Crystal & Space group & Method & Shear modulus of elasticity [GPa] & Elastic modulus [GPa] & Poisson coefficient & ρ_calc [g cm⁻³] & Bulk modulus [GPa] & Elastic anisotropy (universal index) \\
\hline
HfPd5As & P4/mmm, #123 & r²SCAN & 52.1 & 142 & 0.36 & 11.5 & 169 & 0.53 \\
BaMgGa2Al & I-4m2, #119 & r²SCAN & 39.2 & 93.1 & 0.19 & 4.56 & 49.5 & 0.34 \\
NiRu3Al4 & Pmmm, #47 & r²SCAN & 121 & 304 & 0.26 & 7.55 & 209 & 0.07 \\
AuSbO3 & C2/m & r²SCAN & 27.5 & 73.8 & 0.34 & 7.87 & 73.1 & 6.3 \\
RhPdSn2 & Pmc21 & r²SCAN & 40.5 & 109 & 0.34 & 9.75 & 109 & 3.1 \\
Y5Sc4Al4 & C2/m & r²SCAN & 32.8 & 83.1 & 0.27 & 3.68 & 58.8 & 1.5 \\
Ca2InSn2 & P4/mbm, #127 & r²SCAN & 22.5 & 57.3 & 0.28 & 5.01 & 42.5 & 1.4 \\
B2SeS2 & I41md, #109 & r²SCAN & 66.8 & 155 & 0.16 & 3.44 & 75.7 & 0.32 \\
Y4AlN3 & P63/mmc, #194 & r²SCAN & 82.6 & 202 & 0.22 & 5.05 & 120 & 0.01 \\
Zr2NbMoC4 & R3m, #160 & r²SCAN & 189 & 461 & 0.22 & 7.35 & 277 & 0.12 \\
In2P2S6 & Pc, #7 & r2SCAN+rVV10 & 12.5 & 30.6 & 0.23 & 3.36 & 17.5 & 0.58 \\
Ca2AlMoO6 & P21/c, #14 & r2SCAN+U & 99.2 & 253 & 0.28 & 4.55 & 188 & 0.10 \\